monoclinic SrYAgS3 (space group P2_1/m); r2SCAN; band gap pressure coefficient -37.5 meV/GPa; theoretical derivative of the band gap with respect to ln V 2.02 eV; theoretical hydrostatic deformation potential of the lowest direct gap (dE/d ln V) 1.82 eV; K 53.9 GPa
tetragonal Ca4SbAsO (space group I4mm); r2SCAN; band gap pressure coefficient -31.8 meV/GPa; theoretical derivative of the band gap with respect to ln V 1.70 eV; theoretical hydrostatic deformation potential of the lowest direct gap (dE/d ln V) 1.33 eV; K 53.5 GPa
triclinic C12H16O2 (space group P-1); r2SCAN+rVV10; band gap pressure coefficient -14.2 meV/GPa; theoretical derivative of the band gap with respect to ln V 0.16 eV; theoretical hydrostatic deformation potential of the lowest direct gap (dE/d ln V) 0.00 eV; K 11.4 GPa
rhombohedral Cs3Ho2Br9 (space group R-3c); r2SCAN+rVV10 (remark: 4f levels left out); band gap pressure coefficient -116 meV/GPa; theoretical derivative of the band gap with respect to ln V 1.90 eV; theoretical hydrostatic deformation potential of the lowest direct gap (dE/d ln V) 1.90 eV; K 16.3 GPa
monoclinic ordered ZnTe0.5S0.5 (space group Cm); r2SCAN; band gap pressure coefficient 58.1 meV/GPa; theoretical derivative of the band gap with respect to ln V -3.56 eV; theoretical hydrostatic deformation potential of the lowest direct gap (dE/d ln V) -3.56 eV; K 61.3 GPa
orthorhombic AgHgSBr (space group Pmma); r2SCAN+rVV10; band gap pressure coefficient -32.1 meV/GPa; theoretical derivative of the band gap with respect to ln V 0.79 eV; K 24.7 GPa
K2NaFeF6 (space group Fm-3m); r2SCAN+U; band gap pressure coefficient -5.4 meV/GPa; theoretical derivative of the band gap with respect to ln V 0.28 eV; theoretical hydrostatic deformation potential of the lowest direct gap (dE/d ln V) 0.28 eV; volume scaling exponent of the magnetic moment 0.00; K 50.7 GPa
rhombohedral Co2GeO4 (space group R-3m); r2SCAN+U; band gap pressure coefficient 15.9 meV/GPa; theoretical derivative of the band gap with respect to ln V -3.11 eV; theoretical hydrostatic deformation potential of the lowest direct gap (dE/d ln V) -3.11 eV; volume scaling exponent of the magnetic moment 0.04; K 196 GPa; vs lab value: Co2GeO4 (Fd-3m): bulk modulus 192 GPa
YAuSe2 (space group P-421m); r2SCAN; band gap pressure coefficient 3.4 meV/GPa; theoretical derivative of the band gap with respect to ln V -0.21 eV; theoretical hydrostatic deformation potential of the lowest direct gap (dE/d ln V) 0.33 eV; K 61.9 GPa
NiSeO3 (space group Pnma); r2SCAN+U; band gap pressure coefficient 15.8 meV/GPa; theoretical derivative of the band gap with respect to ln V -1.80 eV; theoretical hydrostatic deformation potential of the lowest direct gap (dE/d ln V) -1.92 eV; volume scaling exponent of the magnetic moment 0.05; K 114 GPa
orthorhombic Ba3Sr4Sn4 (space group Immm); r2SCAN; band gap pressure coefficient -45.9 meV/GPa; theoretical derivative of the band gap with respect to ln V 1.18 eV; theoretical hydrostatic deformation potential of the lowest direct gap (dE/d ln V) -0.43 eV; K 25.8 GPa
monoclinic ordered CuIn0.5Al0.5SeS (space group C2); r2SCAN; band gap pressure coefficient 57.1 meV/GPa; theoretical derivative of the band gap with respect to ln V -4.15 eV; theoretical hydrostatic deformation potential of the lowest direct gap (dE/d ln V) -4.15 eV; K 72.8 GPa
monoclinic KNdW2O8 (space group C2/m); r2SCAN (remark: 4f levels left out); band gap pressure coefficient 10.6 meV/GPa; theoretical derivative of the band gap with respect to ln V -1.05 eV; theoretical hydrostatic deformation potential of the lowest direct gap (dE/d ln V) -1.06 eV; K 98.4 GPa
monoclinic Ca3Si2As4 (space group P2_1/c); r2SCAN; band gap pressure coefficient -45.6 meV/GPa; theoretical derivative of the band gap with respect to ln V 2.48 eV; theoretical hydrostatic deformation potential of the lowest direct gap (dE/d ln V) 2.44 eV; K 54.3 GPa
C24H30Cd2N2O10 (space group P-1); r2SCAN+rVV10; band gap pressure coefficient -78.1 meV/GPa; theoretical derivative of the band gap with respect to ln V 1.41 eV; theoretical hydrostatic deformation potential of the lowest direct gap (dE/d ln V) 1.07 eV; K 18.1 GPa
rhombohedral Bi6SiTe10 (space group R-3m); r2SCAN+rVV10; band gap pressure coefficient -142 meV/GPa; theoretical derivative of the band gap with respect to ln V 4.12 eV; theoretical hydrostatic deformation potential of the lowest direct gap (dE/d ln V) 4.12 eV; K 29.0 GPa